Simulation summary

vdW-DF-C09 run on monoclinic Al7InP3As2Sb3 (Pm) (remark: doubtful: it includes the strain energy of another functional's geometry) finished: mixing enthalpy with respect to Pm In8P3As2Sb3 and Pm Al8P3As2Sb3 = 11.04 meV atom⁻¹